Calculations on K4HClBr2 (P2/m, No. 10) with PET-MAD-S 1.6 (machine-learned potential) yield a Voigt–Reuss–Hill shear modulus of 9.91 GPa, a Young's modulus (Voigt–Reuss–Hill average) of 24.47 GPa, a Hill-averaged Poisson ratio of 0.234, a speed of sound (longitudinal, polycrystalline) of 3.526 km/s, an isotropic aggregate V_S of 2.078 km/s and an elastic Debye temperature θ_D of 216.2 K.
Calculations on filled β-cristobalite-type CsTaN2 with GGA-PBEsol yield a Voigt–Reuss–Hill shear modulus of 32.55 GPa, a Young's modulus (Voigt–Reuss–Hill average) of 88.79 GPa, a single-crystal elastic constant C11 of 136.1 GPa, a single-crystal elastic constant C12 of 94.77 GPa and a single-crystal elastic constant C44 of 44.13 GPa.
Calculations on Zr6CB5 (P4/mmm, No. 123) with SevenNet-l3i5 (machine-learned potential) yield a Voigt–Reuss–Hill shear modulus of 98.58 GPa, a Young's modulus (Voigt–Reuss–Hill average) of 250.0 GPa, a single-crystal elastic constant C11 of 306.2 GPa, a single-crystal elastic constant C12 of 182.1 GPa, a single-crystal elastic constant C13 of 46.52 GPa and a single-crystal elastic constant C33 of 454.9 GPa.
With SevenNet-0 (machine-learned potential), we obtain for Zr3VRu4 (Im-3m, No. 229) a Voigt–Reuss–Hill shear modulus of 34.00 GPa, a Young's modulus (Voigt–Reuss–Hill average) of 96.50 GPa, a highest Γ-point phonon frequency of the simulation cell of 177.7 1/cm, a mixing energy relative to VRu and ZrRu in the Pm-3m structure of 56.35 meV atom⁻¹, a Hill-averaged Poisson ratio of 0.419 and a speed of sound (longitudinal, polycrystalline) of 5.206 km/s.